Fe3Pt (#139) / MACE-MPA-0 (machine-learned potential) (remark: doubtful: it relaxed to a cell whose proportions differ from the given one's by over 8%) / ΔE_f: -0.07 eV per atom
GaO8RuSr4 (#65) / SevenNet-l3i5 (machine-learned potential) (remark: not the ground state) / ΔE_f: -2.25 eV per atom
Se3Sn2Te3Ti (#1) / LDA (remark: doubtful: it includes the strain energy of another functional's geometry) / ΔE_f: -0.39 eV per atom
HfSe8TaTi2 (#12), 2D sheet, 1-layer slab / LDA (remark: doubtful: it includes the strain energy of another functional's geometry) / ΔE_f: -1.05 eV per atom
Mg2Pd3Pt (#65) / HSE06 (remark: doubtful: it includes the strain energy of another functional's geometry) / ΔE_f: -0.72 eV per atom
MgPb2S3SnTe (#2) / r2SCAN / ΔE_f: -0.70 eV per atom
Pd2Zn2Zr (#127) / r2SCAN / ΔE_f: -0.52 eV per atom
Br6Cd2Sn (#12) / rVV10 / ΔE_f: -1.10 eV per atom
Co2NiSi4Ti2 (#164) / HSE06 (remark: doubtful: it includes the strain energy of another functional's geometry) / ΔE_f: -0.46 eV per atom
P2Ru2Sc (#139) / optB86b-vdW (remark: doubtful: it includes the strain energy of another functional's geometry) / ΔE_f: -0.93 eV per atom
AuGa3Sc2 (#156) / AM05 (remark: doubtful: it includes the strain energy of another functional's geometry) / ΔE_f: -0.71 eV per atom
Rh2Ta (#141) / LDA (remark: doubtful: it includes the strain energy of another functional's geometry) / ΔE_f: -0.58 eV per atom